Computed values

- amorphous InGaZnO4, In atom (neighbours O at 2.04, 2.14, 2.19 and 2.19 Å; nearest metal Zn at 3.13 Å; 1.96 Å from the defect) with the most spin in its sphere at an O vacancy (charge +1; the missing O was bonded to 3 In and 1 Zn; nearest metals Zn at 1.8 Å, In at 2.0 Å, In at 2.3 Å, In at 2.5 Å and Ga at 3.6 Å): r2SCAN meta-GGA (remark: not checked against measurements; a learned potential made the glass; this method's Ga and In couplings were 30 to 70% too small in two measured radicals; the isotropic part lacks core polarization; this form is never the stable one in HSE06) isotropic part of the ¹¹⁵In hyperfine tensor 1057 MHz, principal hyperfine parameter A_ii of ¹¹⁵In (smallest in magnitude) 1010 MHz, principal ¹¹⁵In hyperfine coupling constant of intermediate magnitude 1015 MHz, largest-magnitude principal value of the ¹¹⁵In hyperfine tensor 1146 MHz